We ran rev-vdW-DF2 on CH3I adsorbed on Al/Cu-terminated η2-CuAl(001) (axes b < c < a) and found that its nearest-neighbour I_ads–Al_surf distance is 2.90 angstrom, its C-H bond length of the adsorbed species is 1.09 angstrom and its C-I bond length of the adsorbed species is 2.19 angstrom.